DFT results

When undoped MgCu2SnS4 (I-42m) is measured, the band gap is 1.6 eV. At the DD-r2SCANH level, Ag on the Cu site in stannite MgCu2SnS4 (with 25% silver) shows a calculated max. energy gap near EF of 1.661 eV and a calculated HOMO-LUMO gap of 1.661 eV. At the DFT-HSE06 level, SnGe7Si4 (space group Pm) (remark: doubtful: it includes the strain energy of another functional's geometry) shows a heat of formation of 0.04 eV atom⁻¹.